Simulation summary

half-Heusler LuNiSb (F-43m, No. 216) by MACE-MPA-0 (machine-learned potential) -> lowest optical-branch frequency at the BZ center (negative for an imaginary mode) 155.0 cm⁻¹
ordered Ga0.5Al0.5N (P3m1, No. 156), ε_[1-100] = -1.5%, uniaxial by PBE -> lowest optical-branch frequency at the BZ center (negative for an imaginary mode) 177.2 cm⁻¹
MgTi (R-3m), on the lattice of MgHf by PET-OMat-S (machine-learned potential) -> lowest optical-branch frequency at the BZ center (negative for an imaginary mode) 104.5 cm⁻¹
Ti (P6/mmm) by PBEsol -> lowest optical-branch frequency at the BZ center (negative for an imaginary mode) 133.9 cm⁻¹
InAlPSb (P3m1, No. 156) by PET-OMat-S (machine-learned potential) -> lowest optical-branch frequency at the BZ center (negative for an imaginary mode) 47.91 cm⁻¹
Zr2SbSi3 (C2/m, No. 12) by PET-OMat-S (machine-learned potential) -> lowest optical-branch frequency at the BZ center (negative for an imaginary mode) 87.55 cm⁻¹
CuInSe2 (P-4m2), +2% biaxial strain in the (001) plane, other dimensions held by PET-OMat-S (machine-learned potential) -> lowest optical-branch frequency at the BZ center (negative for an imaginary mode) 53.45 cm⁻¹
ordered Mg0.5Zn0.5O (P3m1, No. 156) by r²SCAN -> lowest optical-branch frequency at the BZ center (negative for an imaginary mode) 134.5 cm⁻¹, average high-frequency dielectric constant 3.434, zero-frequency electronic refractive index (directional average) 1.853
Mn4ZnO8 (C2/m, No. 12) by CHGNet 0.3.0 (machine-learned potential) -> lowest optical-branch frequency at the BZ center (negative for an imaginary mode) 38.38 cm⁻¹
MgCdZn2O4 (Amm2), -0.75% uniaxial strain along [010] by PBE -> lowest optical-branch frequency at the BZ center (negative for an imaginary mode) 52.45 cm⁻¹
LiC (Immm, No. 71), under biaxial strain of +4.5% in the (001) plane, other dimensions fixed by PBE+D3(BJ) -> lowest optical-branch frequency at the BZ center (negative for an imaginary mode) 279.7 cm⁻¹
CaSrHf2O6 (P4/mmm, No. 123) by MACE-MPA-0+D3(BJ) (machine-learned potential) -> lowest optical-branch frequency at the BZ center (negative for an imaginary mode) -134.2 cm⁻¹